DFT results

low-density amorphous InGaZnO<sub>4</sub> (5.53 g/cm³), O atom (neighbours Zn at 1.95 Å (which has 4 O), Zn at 1.95 Å (4 O), Zn at 2.02 Å (4 O), Zn at 2.04 Å (4 O); 3.45 Å from the defect) at an O vacancy (charge 0; the missing O was bonded to 1 In, 1 Ga and 1 Zn; nearest metals Zn at 1.4 Å, Ga at 1.7 Å, In at 1.9 Å, Zn at 2.8 Å and Zn at 3.4 Å) by HSE06 on r2SCAN geometries (remark: such values missed their lab check; a learned potential made the glass) → nuclear quadrupole coupling constant C_Q of ¹⁷O 3.31 MHz, quadrupole asymmetry parameter η 0.47
amorphous In-Ga-Zn oxide (In:Ga:Zn = 5:1:6), O atom (bonded to 4 Zn; 3.10 Å from the defect) at an O vacancy holding one H (charge +1; as H on metal; the missing O was bonded to 2 In and 2 Zn; nearest metals Zn at 1.9 Å, In at 2.0 Å, In at 2.2 Å, Zn at 2.4 Å and Zn at 3.0 Å) by HSE06 on r2SCAN geometries (remark: such values missed their lab check; a learned potential made the glass) → nuclear quadrupole coupling constant C_Q of ¹⁷O -1.58 MHz